Calculated properties

r2SCAN+rVV10 run on HNEt2 adsorbed on fluorinated α-Al2O3(0001), with 15.3 bridging F per nm², not dissociated, surface concentration 0.73E14 cm-2 finished: shortest nonbonded distance from H of the adsorbed species to F of the substrate surface = 2.50 angstrom
r2SCAN+rVV10 run on HfCp2Me2 adsorbed on β-Si3N4(0001) with 6.0 F and 6.0 NH per nm², not dissociated, surface concentration 0.67E14 cm-2 (remark: at best metastable, as a reacted form is lower in r2SCAN+rVV10) finished: shortest nonbonded distance from H of the adsorbed species to F of the substrate surface = 2.39 angstrom, largest change in Hf–C bond distance upon adsorption = 0.031 angstrom